DFT results

r²SCAN gives La$_2$CeCuS$_5$ (Cmc2$_1$, orthorhombic) a plasma frequency ω$_p$ of 0.91 eV, a root mean square (RMS) electron velocity on the Fermi surface of 1.41 ×10⁵ m/s, a resistivity–mean free path product (ρλ) of 190 ×10⁻¹⁶ Ω m², a minimum plasma frequency of 0.68 eV, a largest principal value of ω$_p$ of 1.02 eV and a best-axis ρλ of 132 ×10⁻¹⁶ Ω m².
r²SCAN+rVV10 gives CrVSe$_4$ (P2/m, monoclinic) a plasma frequency ω$_p$ of 2.57 eV, a root mean square (RMS) electron velocity on the Fermi surface of 3.27 ×10⁵ m/s, a resistivity–mean free path product (ρλ) of 28.0 ×10⁻¹⁶ Ω m², a minimum plasma frequency of 2.09 eV, a largest principal value of ω$_p$ of 3.02 eV and a best-axis ρλ of 19.7 ×10⁻¹⁶ Ω m².
r²SCAN gives Sr2Zn7Ga (P-4m2) a plasma frequency ω$_p$ of 5.59 eV, a root mean square (RMS) electron velocity on the Fermi surface of 7.30 ×10⁵ m/s, a resistivity–mean free path product (ρλ) of 12.0 ×10⁻¹⁶ Ω m², a minimum plasma frequency of 4.42 eV, a largest principal value of ω$_p$ of 6.09 eV and a best-axis ρλ of 9.90 ×10⁻¹⁶ Ω m².
r²SCAN predicts that La6PdZn5 (Cmmm) has a plasma frequency ω$_p$ of 2.92 eV, a root mean square (RMS) electron velocity on the Fermi surface of 3.04 ×10⁵ m/s, a resistivity–mean free path product (ρλ) of 21.0 ×10⁻¹⁶ Ω m², a minimum plasma frequency of 2.83 eV, a largest principal value of ω$_p$ of 3.02 eV and a best-axis ρλ of 19.9 ×10⁻¹⁶ Ω m².